[GGA-PBE] CaGe, film with its surfaces parallel to the (001) planes, roughly 8 Å in thickness, outermost Ca sites occupied by Gd: magnetization M = 1.82 μB/atom